Computed values

In6TeO12 (space group R-3), S substituting for O (2-fold site), 8.33% S
functional: r2SCAN
E_onset (α = 10 μm⁻¹): 3.271 eV
optical reflectivity at a wavelength of 589 nm: 15.54 %
refractive index at a wavelength of 589 nm: 2.296
k at 589 nm: 0.098
refractive index at a wavelength of 193 nm: 2.151
k at 193 nm: 0.692